First-principles data

| Formula | Symmetry | System | Functional | Remark | Result |
|---|---|---|---|---|---|
| wurtzite AlN | - | Al vacancy (VAl), charge -1, spin 1, about Cs symmetry, nucleus: N with 4 Al at 1.89 to 1.93 Å, 2.88 Å from the atom with the most spin, mean of 3 alike | r2SCAN on HSE06 geometries | in a test radical the isotropic part was over 25% off the all-electron value | isotropic hyperfine parameter A_iso of ¹⁴N 2.28 MHz; dipolar hyperfine coupling T of ¹⁴N (A∥ = A_iso + 2T) 1.08 MHz |
| beta-Si3N4 | P63/m, hexagonal | C–H defect pair (C_N–H_i), charge -1, spin 1/2, on the N site with 3 Si at a mean 1.74 Å, about Cs symmetry, nucleus: N with 3 Si at 1.71 to 1.74 Å, 1.74 Å from the atom with the most spin, mean of 2 alike, the higher in isotropic coupling's size of 2 such | r2SCAN on HSE06 geometries | this charge is never the stable one; in a test radical the isotropic part was over 25% off the all-electron value | isotropic hyperfine parameter A_iso of ¹⁴N 44.9 MHz; dipolar hyperfine coupling T of ¹⁴N (A∥ = A_iso + 2T) 1.61 MHz |
| wurtzite GaN | - | B substitutional on Ga (BGa), charge +1, spin 1/2, about C3v symmetry, nucleus: N with 4 Ga at 1.94 to 1.95 Å, 2.98 Å from the atom with the most spin, mean of 3 alike | HSE06 | - | isotropic hyperfine parameter A_iso of ¹⁴N 4.12 MHz; dipolar hyperfine coupling T of ¹⁴N (A∥ = A_iso + 2T) 2.45 MHz; ¹⁴N nuclear quadrupole coupling constant 0.20 MHz; EFG asymmetry (Vxx − Vyy)/Vzz 0.45; spin density integrated over the atom's Voronoi cell 0.042 electrons; s-orbital spin population in the atom's PAW sphere 0.002 electrons |
| Si2N2O | Cmc21, orthorhombic | Al–H defect pair (Al_Si–H_i), charge -1, spin 1/2, about C1 symmetry, nucleus: N with 3 Si at 1.71 to 1.74 Å, 2.55 Å from the atom with the most spin | PBEsol on HSE06 geometries | this charge is never the stable one | isotropic hyperfine parameter A_iso of ¹⁴N 6.05 MHz; dipolar hyperfine coupling T of ¹⁴N (A∥ = A_iso + 2T) 2.06 MHz; ¹⁴N nuclear quadrupole coupling constant -1.98 MHz; spin density integrated over the atom's Voronoi cell 0.036 electrons |